Computed values

a CuInP2S6-type monolayer of CuAlP2Se6, relaxed from a polar start, dipole pointing up by r2SCAN+rVV10 (remark: this method missed its lab check; another form is lower than the polar one) => height of the mobile cation above the layer's middle 1.172 Å